First-principles data

InCr2Mo5O12 (R3) by r2SCAN+U → mass per unit volume 6.42 g/cm3
Ga2SnVO6 (R3) by r2SCAN+U → mass per unit volume 6.33 g/cm3, formation energy ΔEcp relative to the most competing phases 115 meV atom⁻¹, D(EF) 0.03 per eV per atom
AuGaTiS4 (P-1) by r2SCAN+rVV10 → mass per unit volume 4.54 g/cm3, formation energy ΔEcp relative to the most competing phases 128 meV atom⁻¹, atomization energy per atom 4.26 eV atom⁻¹
YFe2RuB2 (R-3m) by DFT-r2SCAN → mass per unit volume 7.37 g/cm3, formation energy ΔEcp relative to the most competing phases 88 meV atom⁻¹, atomization energy per atom 5.70 eV atom⁻¹, D(EF) 0.42 per eV per atom
Li4Mn8Fe3AlO16 (P-4m2) by r2SCAN+U → mass per unit volume 3.94 g/cm3, formation energy ΔEcp relative to the most competing phases 27 meV atom⁻¹
ScInSe3 (P63mc) by r2SCAN+rVV10 → mass per unit volume 4.95 g/cm3, formation energy ΔEcp relative to the most competing phases 24 meV atom⁻¹, atomization energy per atom 4.29 eV atom⁻¹
Li2Y2FeS5 (P21/m) by DFT-r2SCAN → mass per unit volume 3.33 g/cm3, formation energy ΔEcp relative to the most competing phases 17 meV atom⁻¹, atomization energy per atom 4.87 eV atom⁻¹
CaRuInGe2 (P21/m) by DFT-r2SCAN → mass per unit volume 6.41 g/cm3, formation energy ΔEcp relative to the most competing phases 68 meV atom⁻¹, atomization energy per atom 4.13 eV atom⁻¹, D(EF) 0.32 per eV per atom
FeSc3O6 (P-1) by r2SCAN+U → mass per unit volume 4.13 g/cm3, formation energy ΔEcp relative to the most competing phases 23 meV atom⁻¹
Au2RuMoO6 (P1) by DFT-r2SCAN → mass per unit volume 8.54 g/cm3, formation energy ΔEcp relative to the most competing phases 56 meV atom⁻¹, atomization energy per atom 4.74 eV atom⁻¹, D(EF) 0.21 per eV per atom
Au7Sn2C (P-3) by DFT-r2SCAN → mass per unit volume 13.39 g/cm3, formation energy ΔEcp relative to the most competing phases 288 meV atom⁻¹, atomization energy per atom 3.57 eV atom⁻¹, D(EF) 0.25 per eV per atom
CuIn2Si2N5 (Pbcm) by DFT-r2SCAN → mass per unit volume 5.46 g/cm3, formation energy ΔEcp relative to the most competing phases 92 meV atom⁻¹, atomization energy per atom 4.74 eV atom⁻¹
Ta2O2N (P63/m) by DFT-r2SCAN → mass per unit volume 11.63 g/cm3, formation energy ΔEcp relative to the most competing phases 46 meV atom⁻¹, atomization energy per atom 7.52 eV atom⁻¹, D(EF) 0.01 per eV per atom
HgBe3O4 (P1) by r2SCAN+rVV10 → mass per unit volume 6.53 g/cm3, formation energy ΔEcp relative to the most competing phases 51 meV atom⁻¹, atomization energy per atom 5.30 eV atom⁻¹
Sr2YAlO5 (Pbcm) by r2SCAN+rVV10 → mass per unit volume 5.13 g/cm3, formation energy ΔEcp relative to the most competing phases 8 meV atom⁻¹, atomization energy per atom 6.34 eV atom⁻¹
Zn2N (R-3m) by DFT-r2SCAN → mass per unit volume 6.31 g/cm3, formation energy ΔEcp relative to the most competing phases 29 meV atom⁻¹, atomization energy per atom 2.57 eV atom⁻¹, D(EF) 0.06 per eV per atom